{"formula": "underdense amorphous InGaZnO₄ of density 5.24 g/cm³", "case": "Zn atom (bonded to 4 O; 3.34 Å from the defect) at an O vacancy holding one H (charge +1; as H on metal; the missing O was bonded to 2 Ga and 1 Zn; nearest metals Ga at 1.7 Å, Zn at 1.8 Å, Ga at 2.8 Å, Zn at 3.4 Å and Ga at 3.7 Å)", "xc": "r²SCAN", "remark": "such values missed their lab check; a learned potential made the glass; the structure isn't a minimum in HSE06; includes a lasting rearrangement of the glass", "⁶⁷Zn quadrupole coupling C_Q (eQV_zz/h) [MHz]": 29.8, "η (EFG)": 0.59}
{"formula": "amorphous In-Zn oxide (In:Zn = 1:3)", "case": "Zn atom (neighbours O at 1.86, 1.92 and 2.01 Å; nearest metal Zn at 2.91 Å; 2.82 Å from the defect) at interstitial H (charge +1; as a hydroxyl; nearest metals Zn at 2.3 Å, In at 2.7 Å, Zn at 2.7 Å, Zn at 2.8 Å and In at 2.8 Å)", "xc": "LAK on r2SCAN geometries", "remark": "such values missed their lab check; a learned potential made the glass", "⁶⁷Zn quadrupole coupling C_Q (eQV_zz/h) [MHz]": 42.9, "η (EFG)": 0.45}
{"formula": "non-crystalline In–Ga–Zn oxide with [In]:[Ga]:[Zn] = 1:1:2", "case": "Zn atom (bonded to 5 O at 2.01 to 2.17 Å), melt-quench model no. 1, without defects", "xc": "r2SCAN with semicore states", "remark": "such values missed their lab check; a learned potential made the glass; the sign means little, as η is near 1", "⁶⁷Zn quadrupole coupling C_Q (eQV_zz/h) [MHz]": -17.8}
{"formula": "non-crystalline In–Ga–Zn oxide with [In]:[Ga]:[Zn] = 1:1:4", "case": "Zn atom (bonded to 4 O; 3.86 Å from the defect) at interstitial H (charge -1; as H on metal; nearest metals Zn at 1.7 Å, Zn at 1.7 Å, In at 2.8 Å, Ga at 3.0 Å and Zn at 3.4 Å)", "xc": "r²SCAN", "remark": "such values missed their lab check; a learned potential made the glass; usually not the lowest form at this charge", "⁶⁷Zn quadrupole coupling C_Q (eQV_zz/h) [MHz]": 20.5, "η (EFG)": 0.64}